Calculated properties

LDA on r2SCAN+rVV10 geometries predicts that a vacuum-separated Hf0.5Zr0.5O2 (101) slab containing 6 cation planes and constructed from the tetragonal structure (space group P42/nmc) (indexed on a 3.6 × 3.6 × 5.2 Å cell, Hf and Zr in alternate planes, bare, doped with 2 Nd for Hf and 1 O vacancy per 45 Å² cell, dopants in the outermost cation layer) (remark: the same calculation in r2SCAN+rVV10 missed its lab check; the doped film is only metastable; includes the doped film's leaving its phase with the dopants in the middle) has a ΔE_seg from the slab center, negative if favorable of -0.672 eV per Nd.